Simulation summary

underdense amorphous InGaZnO4 of density 4.75 g/cm³, Zn atom (bonded to 4 O; 3.73 Å from the defect) at an O vacancy holding one H (charge +1; as H on metal; the missing O was bonded to 2 In and 1 Zn; nearest metals In at 2.1 Å, Zn at 2.5 Å, In at 2.6 Å, Zn at 2.9 Å and Zn at 3.7 Å) / HSE06 on r²SCAN geometries (remark: such values missed their lab check; a learned potential made the glass; the sign means little, as η is near 1) / ⁶⁷Zn NMR quadrupolar coupling parameter C_Q -16.5 MHz
a-In–Ga–Zn–O with cation ratio In:Ga:Zn = 1:1:2, Zn atom (bonded to 4 O; 3.55 Å from the defect) at an O vacancy holding one H (charge -1; as H on metal; the missing O was bonded to 2 In and 2 Zn; nearest metals In at 1.7 Å, Zn at 1.9 Å, Zn at 2.0 Å, Zn at 2.6 Å and Zn at 3.3 Å) / HSE06 on r²SCAN geometries (remark: such values missed their lab check; a learned potential made the glass; it may ionize in a larger cell; metals trap two of the electrons, and in HSE06 such forms are almost never as stable as charge +1; includes a lasting rearrangement of the glass) / ⁶⁷Zn NMR quadrupolar coupling parameter C_Q 12.8 MHz
amorphous In-Ga-Zn oxide (In:Ga:Zn = 1:3:6), Zn atom (bonded to 4 O at 1.94 to 2.06 Å), defect-free, quenched sample 1 / r²SCAN with semicore states (remark: such values missed their lab check; a learned potential made the glass) / ⁶⁷Zn NMR quadrupolar coupling parameter C_Q -20.0 MHz
amorphous ternary oxide containing gallium and zinc in a mole ratio of 1 to 5, Zn atom (bonded to 4 O at 1.94 to 2.04 Å), melt-quench model no. 1, without defects / LAK on r²SCAN geometries (remark: such values missed their lab check; a learned potential made the glass) / ⁶⁷Zn NMR quadrupolar coupling parameter C_Q 13.0 MHz
amorphous In-Ga-Zn oxide (In:Ga:Zn = 1:1:4), Zn atom (bonded to 4 O; 3.31 Å from the defect) at an O vacancy holding one H (charge +1; as H on metal; the missing O was bonded to 1 In and 3 Zn; nearest metals Zn at 1.7 Å, Zn at 1.9 Å, In at 2.2 Å, Zn at 2.5 Å and Ga at 3.6 Å) / r2SCAN (remark: such values missed their lab check; a learned potential made the glass) / ⁶⁷Zn NMR quadrupolar coupling parameter C_Q -18.4 MHz / η (EFG) 0.82
amorphous In-Ga-Zn oxide (In:Ga:Zn = 1:3:2), Zn atom (bonded to 4 O; 2.57 Å from the defect) at interstitial H (charge -1; as a hydroxyl; nearest metals Ga at 2.3 Å, Zn at 2.6 Å, Ga at 2.7 Å, Zn at 2.9 Å and Zn at 3.3 Å) / HSE06 on r²SCAN geometries (remark: such values missed their lab check; a learned potential made the glass; metals trap two of the electrons, and in HSE06 such forms are almost never as stable as charge +1) / ⁶⁷Zn NMR quadrupolar coupling parameter C_Q 14.2 MHz
a-In–Ga–Zn–O with cation ratio In:Ga:Zn = 2:1:2, Zn atom (bonded to 4 O; 3.72 Å from the defect) at an O vacancy (charge +2; the missing O was bonded to 3 In; nearest metals In at 2.2 Å, In at 2.9 Å, In at 3.0 Å, Zn at 3.1 Å and Ga at 3.6 Å) / r2SCAN (remark: such values missed their lab check; a learned potential made the glass) / ⁶⁷Zn NMR quadrupolar coupling parameter C_Q -30.8 MHz / η (EFG) 0.71
amorphous ternary oxide containing indium and zinc in a mole ratio of 1 to 5, Zn atom (bonded to 4 O; 3.13 Å from the defect) at an O vacancy holding one H (charge +1; as H on metal; the missing O was bonded to 4 Zn; nearest metals Zn at 1.9 Å, Zn at 2.0 Å, Zn at 2.0 Å, Zn at 2.8 Å and Zn at 3.1 Å) / LAK on r²SCAN geometries (remark: such values missed their lab check; a learned potential made the glass) / ⁶⁷Zn NMR quadrupolar coupling parameter C_Q 12.6 MHz
amorphous Ga-Zn oxide (Ga:Zn = 1:1), Zn atom (bonded to 4 O; to 3 O without the defect; 3.50 Å from the defect) at an O vacancy (charge +2; the missing O was bonded to 2 Ga and 1 Zn; nearest metals Ga at 1.9 Å, Ga at 2.0 Å, Zn at 2.2 Å, Zn at 3.1 Å and Ga at 3.2 Å) / LAK on r²SCAN geometries (remark: such values missed their lab check; a learned potential made the glass; the sign means little, as η is near 1) / ⁶⁷Zn NMR quadrupolar coupling parameter C_Q -31.8 MHz
a-In–Ga–Zn–O with cation ratio In:Ga:Zn = 5:1:6, Zn atom (bonded to 4 O; to 5 O without the defect; 2.31 Å from the defect) at interstitial H (charge -1; as a hydroxyl; nearest metals Zn at 2.3 Å, Zn at 2.4 Å, In at 2.7 Å, In at 2.7 Å and In at 3.1 Å) / LAK on r²SCAN geometries (remark: such values missed their lab check; a learned potential made the glass; metals trap two of the electrons, and in HSE06 such forms are almost never as stable as charge +1; includes a lasting rearrangement of the glass) / ⁶⁷Zn NMR quadrupolar coupling parameter C_Q 23.9 MHz
amorphous In-Ga-Zn oxide (In:Ga:Zn = 5:1:3), Zn atom (bonded to 4 O at 1.89 to 2.00 Å), defect-free, quenched sample 1 / LAK on r²SCAN geometries (remark: such values missed their lab check; a learned potential made the glass) / ⁶⁷Zn NMR quadrupolar coupling parameter C_Q 21.6 MHz
amorphous In-Ga-Zn oxide (In:Ga:Zn = 4:2:3), Zn atom (bonded to 4 O at 1.90 to 2.04 Å), defect-free, quenched sample 6 / r2SCAN (remark: such values missed their lab check; a learned potential made the glass) / ⁶⁷Zn NMR quadrupolar coupling parameter C_Q 18.8 MHz / η (EFG) 0.81
amorphous ternary oxide containing indium and zinc in a mole ratio of 1 to 1, Zn atom (bonded to 4 O at 1.90 to 2.27 Å), melt-quench model no. 1, without defects / LAK on r²SCAN geometries (remark: such values missed their lab check; a learned potential made the glass) / ⁶⁷Zn NMR quadrupolar coupling parameter C_Q 33.9 MHz
amorphous In-Zn oxide (In:Zn = 1:3), Zn atom (bonded to 4 O; 2.39 Å from the defect) at interstitial H (charge +1; as a hydroxyl; nearest metals Zn at 2.4 Å, Zn at 2.4 Å, Zn at 2.5 Å, Zn at 2.9 Å and Zn at 2.9 Å) / HSE06 on r²SCAN geometries (remark: such values missed their lab check; a learned potential made the glass) / ⁶⁷Zn NMR quadrupolar coupling parameter C_Q -20.0 MHz